1. delafossite ScAgO2 (R-3m), (11-20)-oriented surface, 9.6 Å film: r2SCAN meta-GGA ionization energy 5.0 eV
2. Ca2CdAs2 (Cmc21), (110)-oriented surface, 12.4 Å film: DFT-LDA ionization energy 3.4 eV
3. BaCa2Br6 (P-31m), (11-20)-oriented surface, 7.4 Å film: WC ionization energy 6.8 eV
4. orthorhombic perovskite lanthanum yttriate, (100)-oriented surface, 9.1 Å film: HSE06 hybrid DFT ionization energy 6.1 eV
5. InGaSb2 (Pmn21), (110) surface, 8.7 Å film: r2SCAN meta-GGA ionization energy 4.8 eV
6. AgCl (P42/mnm), (110) surface, 17.5 Å film: DFT (PBEsol) (remark: doubtful: the cells may differ in a second way, such as a distortion that only some of them made, so their differences needn't come from the stated change) ionization energy 6.3 eV; vs experiment: AgCl (Fm-3m): ionisation energy 6 eV (photoemission threshold)
7. GaAl4PAs4 (Imm2), (100)-oriented surface, 8.0 Å film: r2SCAN+D3(BJ) ionization energy 5.7 eV
8. BaNbRhO6 (P312), (11-20) surface, 10.5 Å film: DFT (PBEsol) (remark: doubtful: the cells may be in different spin or electronic states, so their differences needn't come from the stated change) ionization energy 5.9 eV
9. FePb2C6N6 (P-3), sheet, 1 layer: rVV10 ionization energy 4.5 eV
10. Li3YAs2 (P-3m1), (11-20)-oriented surface, 12.6 Å film: DFT-LDA ionization energy 4.0 eV
11. SnGe2 (Imma), (001)-oriented surface, 12.0 Å film, hydrogen-capped: HSE06 hybrid DFT ionization energy 4.5 eV
12. Bi5SbSe3Te6, nanosheet: HISS+SOC (remark: doubtful) ionization energy 5.9 eV
13. half-Heusler TiRhSb, (110)-oriented surface, 10.7 Å film: r2SCAN+D3(BJ)-ATM ionization energy 4.3 eV
14. Sr2Ag2PBi (P3m1), (11-20)-oriented surface, 6.9 Å film: HSE06 hybrid DFT ionization energy 4.2 eV
15. In2Al3P2As3 (C2), (100) surface, 13.6 Å film: r2SCAN meta-GGA ionization energy 4.9 eV
16. ordered Hg0.25Zn0.75Te (Cm), (010)-oriented surface, 8.7 Å film: HSE06 hybrid DFT ionization energy 5.6 eV